CaOBr in C2/m was studied in optB88-vdW, where its atomic volume equals 21.8 A^3/atom.

Within DFT-PBEsol, YAlIn2F8 in P-1 (remark: doubtful: the cell and its end members may not have kept one structure) is found to have an AlInF4–YInF4 mixing energy (C2/c endmembers as reference) of -4.136 meV atom⁻¹.

Within DFT-PBEsol, LiSiNO in R3m is found to have an E_form of -1.87 eV per atom.

Within DFT-PBEsol, ordered Zn0.5Cd0.5P2 in Pc is found to have an atomic volume of 21.0 A^3/atom.

CaMg2N2 in P-3m1 was studied in CHGNet 0.3.0 (machine-learned potential), where its atomic volume equals 13.5 A^3/atom.

ordered Sc0.8In0.2N in I4/m was studied in DFT-HSE06, where its theoretical direct gap Eg,dir equals 2.519 eV.

Mg2SbAsO6 in Cmcm was studied in DFT-r2SCAN, where its crystallographic density Dx equals 4.373 g/cm³, its average nearest-neighbor distance equals 1.854 Å, its lattice parameter a equals 7.890 Å, its b lattice parameter equals 12.33 Å, its lattice parameter c equals 5.330 Å and its average distance from Sb to its 4 nearest neighbors equals 2.113 Å.

Within DFT-r2SCAN, K2Li3I5 in C2/m (+5.4% shear strain between [001] and [010]) is found to have an E_strain of 2.365 meV atom⁻¹ and a τ_shear of 0.401 GPa.